With r2SCAN+rVV10, we obtain for a free-standing (001) film of 6 cation layers cut from monoclinic (P21/c) Hf0.5Zr0.5O2 (Hf and Zr in alternate planes, with 1 HCl taken up on each face per 27 Å² cell) (remark: not checked against measurements; sensitive to the arrangement of H) a mean bond length of Cl bound to 1 cation (at the face with the lower vacuum level) of 2.47 Å, a mean Bader charge of Cl bound to 1 cation (at the face with the lower vacuum level) of -0.70 e, a mean bond distance from O to its 2 nearest-neighbor cations at the surface where the vacuum level is lower of 1.97 Å, an average Bader charge of O bonded to 2 cations at the surface with the lower vacuum level of -1.25 e, a mean bond distance from O to its 3 nearest-neighbor cations at the surface where the vacuum level is lower of 2.07 Å and an average Bader charge of O bonded to 3 cations at the surface with the lower vacuum level of -1.29 e.
Calculations on an unsupported (100) thin film of β-phase (C2/m) Ga2O3 with a thickness of 6 cation layers (indexed using lattice parameters 12.2, 3.0 and 5.8 Å, 2×1 simulation cell, 2 HCl per 35 Å² added to each of the two surfaces) with r2SCAN+rVV10 (remark: not checked against measurements) yield an average bond length of surface Cl bonded to 1 cation of 2.33 Å, an average net Bader charge of Cl with 1 cation neighbor at the surface of -0.66 e, a mean surface M–(μ_3-Cl) bond distance of 2.53 Å, an average Bader charge of 3-fold coordinated surface Cl of -0.60 e, a mean surface M–(μ_3-O) bond distance of 1.88 Å and an average Bader charge of 3-fold coordinated surface O of -1.28 e.
With r2SCAN+rVV10, we obtain for a free-standing (001) slab of tetragonal (P42/nmc) HfO2 with 6 cation layers (indexed with a = 3.6 Å, b = 3.6 Å, c = 5.2 Å, 1 × (O → 2 Cl) per 25 Å² surface cell on each side) (remark: not checked against measurements; the film left that phase as it relaxed, and what it became depends on the search) a mean bond length of Cl bound to 1 cation (at the face with the lower vacuum level) of 2.38 Å, a mean Bader charge of Cl bound to 1 cation (at the face with the lower vacuum level) of -0.64 e, a mean bond distance from Cl to its 2 nearest-neighbor cations at the surface where the vacuum level is lower of 2.59 Å, an average Bader charge of Cl bonded to 2 cations at the surface with the lower vacuum level of -0.66 e, a mean bond distance from O to its 3 nearest-neighbor cations at the surface where the vacuum level is lower of 2.11 Å and an average Bader charge of O bonded to 3 cations at the surface with the lower vacuum level of -1.27 e.
Calculations on a free-standing α-Al2O3(10-10) slab (corundum, R-3c) with 12 cation layers (Miller indices referred to a 4.8 × 4.8 × 13.0 Å cell, 3 HCl adsorbed per 62 Å² surface cell on each side) with r2SCAN+rVV10 (remark: not checked against measurements) yield an average bond length of surface Cl bonded to 1 cation of 2.19 Å, an average net Bader charge of Cl with 1 cation neighbor at the surface of -0.80 e, a mean surface M–(μ_2-Cl) bond distance of 2.45 Å, an average Bader charge of 2-fold coordinated surface Cl of -0.80 e, a mean surface M–(μ_3-O) bond distance of 1.82 Å and an average Bader charge of 3-fold coordinated surface O of -1.64 e.
With r2SCAN+rVV10, we obtain for an unsupported 6-cation-layer ZrO2 (010) slab cleaved from the monoclinic P21/c phase (27 Å² surface cell, 2 HCl added to each of the top and bottom faces) (remark: not checked against measurements) an average bond length of surface Cl bonded to 1 cation of 2.48 Å, an average net Bader charge of Cl with 1 cation neighbor at the surface of -0.66 e, a mean surface M–(μ_2-Cl) bond distance of 2.62 Å, an average Bader charge of 2-fold coordinated surface Cl of -0.66 e, a mean surface M–(μ_3-O) bond distance of 2.12 Å and an average Bader charge of 3-fold coordinated surface O of -1.30 e.
Calculations on an unsupported 6-cation-layer slab model of the brookite TiO2 (001) surface (Miller indices referred to a 9.2 × 5.4 × 5.1 Å cell, 2 HCl adsorbed per 50 Å² surface cell on each side) with r2SCAN+rVV10 (remark: not checked against measurements) yield an average bond length of surface Cl bonded to 1 cation of 2.30 Å, an average net Bader charge of Cl with 1 cation neighbor at the surface of -0.61 e, a mean surface M–(μ_2-O) bond distance of 1.82 Å, an average Bader charge of 2-fold coordinated surface O of -1.06 e, a mean surface M–(μ_3-O) bond distance of 1.97 Å and an average Bader charge of 3-fold coordinated surface O of -1.17 e.